First-principles data

monoclinic YNbO4 (yttrium orthoniobate) (P2/c, #13), element: Li | DFT (r2SCAN) | mean binding energy of Li in the voids: 0.71 eV | mean voltage on filling with Li: 0.71 V | swelling on filling with Li: 14.7 % | energy above rivals once filled with Li: 92 meV per atom